| Compound | Space group | Method | r2SCAN0 band gap [eV] |
|---|---|---|---|
| Rb2LiCoF6 | R-3m | r²SCAN0 | 5.35 |